First-principles data

## Ba2P (space group I4/mmm)
DFT-HSE06 results
remark: doubtful
density of electronic states g(E) within roughly 0.4 eV on either side of the Fermi level: 0.372 states/eV per atom

## brownmillerite-type Sr2In2O5, +2% [001] uniaxial strain
HISS results
calculated band gap: 3.05 eV

## MoRuIrO6 (space group P3m1, No. 156), under biaxial strain of +1% in the (0001) plane, other dimensions fixed
PBEsol+U results
density of electronic states g(E) within roughly 0.2 eV on either side of the Fermi level: 0.256 states/eV per atom
spin polarization around the Fermi energy: 3.54 %
maximum site-projected spin moment: 1.891 Bohr magnetons

## Fr4ZnAs2 (space group R-3m, No. 166)
PET-MAD-S 1.6 (machine-learned potential) results
K_0: 16 GPa

## Ta2NbN3 (space group P63/mmc, No. 194)
DFT-r2SCAN results
atomic volume: 10.8 A^3/atom

## Ga2Al5As7 (space group R3m)
PET-OMat-S+D3(BJ) (machine-learned potential) results
Voigt–Reuss–Hill shear modulus: 39.55 GPa
isotropic Young's modulus in the Voigt–Reuss–Hill (VRH) scheme: 100.1 GPa
Voigt-Reuss-Hill Poisson ratio ν_VRH: 0.266
empirical-model Hv: 5.972 GPa
longitudinal wave velocity of the polycrystalline aggregate: 5.465 km/s
polycrystalline transverse sound velocity: 3.087 km/s

## La2InCd (space group P4/mmm, No. 123)
DFT-PBEsol results
elastic stiffness c13: 47.48 GPa
elastic stiffness c33: 63.55 GPa
elastic stiffness c44: 30.93 GPa
Voigt-Reuss-Hill Poisson ratio ν_VRH: 0.343

## ordered KCl0.5Br0.5 (space group R-3m, No. 166)
DFT-PBEsol results
static dielectric constant ε_0: 5.3

## In5GaSe3S3 (space group P3m1, No. 156), +1.5% isotropic strain within the (0001) plane
DFT (LDA) results
atomic volume: 26.2 A^3/atom

## TaNiAl2 (space group P4/mmm, No. 123)
DFT-HSE06 results
density of electronic states g(E) within roughly 0.2 eV on either side of the Fermi level: 0.321 states/eV per atom
mean carrier speed at the Fermi energy: 5.595 10⁵ m/s
Voigt–Reuss–Hill shear modulus: 90.91 GPa
isotropic Young's modulus in the Voigt–Reuss–Hill (VRH) scheme: 231.5 GPa
elastic stiffness c11: 316.1 GPa
elastic stiffness c12: 83.42 GPa

## MgPbSe2 (space group Pmn21, No. 31)
LAK results
hole effective mass m_h* harmonically averaged over directions: 0.585 m_e

## ordered Ga0.75Al0.25P0.25As0.75 (space group Amm2, No. 38), +1.5% isotropic strain within the (001) plane
DFT-HSE06 results
d_max from Ga to its first coordination shell: 2.478 Å
strain perpendicular to the (001) plane: -1.331 %

## LaLu2Ag (space group P4mm, No. 99)
DFT-r2SCAN results
atomic volume: 28.3 A^3/atom

## InGaBAlP4 (space group Pm, No. 6), -3.6% [001] uniaxial strain
DFT-HSE06 results
calculated min. direct gap: 1.262 eV
strain energy: 12.59 meV/atom
uniaxial stress (tension positive): -5.700 GPa

## Sr2Au (space group Pnnm, No. 58)
vdW-DF-C09 results
density of electronic states g(E) within roughly 0.2 eV on either side of the Fermi level: 0.526 states/eV per atom

## TaMo6 (space group R-3m, No. 166), +2% isotropic strain within the (0001) plane
DFT-HSE06 results
calculated band gap: 0.00 eV